| Compound | Space group | Functional | Remark | Result |
|---|---|---|---|---|
| potassium barium arsenide KBaAs | P6₃/mmc | optPBE-vdW | - | hole conductivity effective mass (directional harmonic mean) 0.203 m0 |
| Ge1 Hf2 Pt1 S8 | C2/m | GGA-PBEsol | - | hole conductivity effective mass (directional harmonic mean) 0.553 m0; GH 29.21 GPa; Hill Young's modulus EH 71.93 GPa; Poisson's ratio (Hill) 0.231; polycrystalline longitudinal sound velocity 3.762 km/s |
| Be2Zn2STe3 | Pmm2 | GLLB-SC | - | hole conductivity effective mass (directional harmonic mean) 0.322 m0 |
| Mg1 Pb2 S2 Se1 | I4/mmm | r²SCAN | - | hole conductivity effective mass (directional harmonic mean) 0.418 m0 |
| gallium niobium fluoride GaNbF₆ | Fm3̄m | r²SCAN | - | hole conductivity effective mass (directional harmonic mean) 0.980 m0 |
| Na1 Sb1 Te2 | R3m | GGA-PBEsol | - | hole conductivity effective mass (directional harmonic mean) 0.495 m0; GH 14.12 GPa; Hill Young's modulus EH 36.85 GPa; single-crystal elastic constant C11 56.82 GPa; single-crystal elastic constant C12 21.16 GPa |
| Cd2 Hg2 S1 Se2 Te1 | P1 | mBEEF | - | hole conductivity effective mass (directional harmonic mean) 0.111 m0 |
| As1 Ba2 K1 O5 | Immm | r²SCAN+rVV10 | - | hole conductivity effective mass (directional harmonic mean) 2.388 m0 |
| silver copper chloride Ag₃CuCl₄ | I4̄2m | GGA-PBEsol | - | hole conductivity effective mass (directional harmonic mean) 0.744 m0 |
| copper aluminum gallium chloride Cu₂AlGaCl₈ | C2 | r²SCAN+D4+SOC | doubtful: it relaxed to a cell whose proportions differ from the given one's by over 8% | hole conductivity effective mass (directional harmonic mean) 5.633 m0; mixing energy relative to CuGaCl₄ and CuAlCl₄ in the I4̄ structure 0.044 meV/atom |
| Ca2CdSbBi | Cmc21 | r²SCAN+D4 | - | hole conductivity effective mass (directional harmonic mean) 0.136 m0 |
| InGa5As3Sb3 | P3m1 | HSE | doubtful: the gap is so narrow that the bands may be inverted | hole conductivity effective mass (directional harmonic mean) 0.084 m0 |
| Pb2AuI7 | P-1 | r²SCAN | doubtful | hole conductivity effective mass (directional harmonic mean) 1.715 m0 |
| TiIrBi intermetallic | F4̄3m | r²SCAN | - | hole conductivity effective mass (directional harmonic mean) 0.363 m0 |
| copper zinc aluminum sulfide CuZn₂AlS₄ | I4̄ | r²SCAN | - | hole conductivity effective mass (directional harmonic mean) 0.694 m0 |
| Ge1 Hg1 Li2 S2 Te2 | Fmm2 | WC | doubtful: the gap is so narrow that the bands may be inverted | hole conductivity effective mass (directional harmonic mean) 0.665 m0 |